Calculated properties

compound & system & theory & remark & ionisation energy (from the bulk band edge, face with the higher vacuum level) [eV] & ionisation energy (from the bulk band edge, face with the lower vacuum level) [eV] \\
\hline
vacuum-separated HfO$_{2}$ (111) slab containing 5 cation planes and constructed from the nonpolar orthorhombic structure (space group Pbcn) & indexing cell 4.9 Å × 5.7 Å × 5.2 Å, O-to-NH substitution density of 2 per 48 Å² per side & r2SCAN+rVV10 & the same calculation in HSE06 missed its lab check; it may have no barrier to the lower form; sensitive to the arrangement of H; only metastable; the k-mesh can miss a band edge & 7.09 & 6.76 \\